DFT results

With HSE06, we obtain for a Mg2Pd3Sn(10-10) slab in P-3m1 (3.9 Å film) (remark: doubtful) a near-Fermi-level density of states (DOS, window half-width ≈ 0.2 eV) of 0.266 states/eV per atom.

Calculations on a (0001) film of Fe2Al (about 10 Å thick ({111} on the underlying cubic axes)) with mBEEF yield a near-Fermi-level density of states (DOS, window half-width ≈ 0.2 eV) of 0.575 states/eV per atom, a degree of spin polarisation around EF of -25.90 % and a largest local spin magnetic moment μ_spin of 2.480 μ_B.

Calculations on a C_{N} center (site 2 of 4) in Ta2WMo3N4 in P4mm (1 in 16) with HSE06 yield an energy of substitution of 0.93 eV.

Calculations on a (100) film of chromium diphosphide (about 7 Å thick, with W for the outermost Cr) with PBEsol yield an average nearest-neighbor distance ⟨dNN⟩ of 2.346 Å, a thickness d from the bottommost to the topmost atom of 5.671 Å and a distance from a substituted site to the nearest host atom in the film of 2.392 Å.

With r²SCAN+SOC, we obtain for a Ge5Si(010) slab in P2_1/m (8.0 Å film, hydrogen-capped) a surface formation energy with respect to the bulk and H2 molecules of 0.290 J/m2.

With HSE06, we obtain for a Cu2Ge3O8(100) slab in C2/m (9.6 Å film) (remark: not the ground state) an E_vac − E_VBM of 7.49 eV.

With AM05, we obtain for a neutral v_{Ge} center (site 6 of 7) in Ge11Si in R3 (48-atom cell, Si-rich) (remark: doubtful: it includes the strain energy of another functional's geometry) a formation energy of 2.28 eV.

With r2SCAN, we obtain for a neutral v_{Zn} center (14-fold site) in Au3AgZn4 in R-3m (32-atom cell, from the pure elements) a formation energy of 0.53 eV.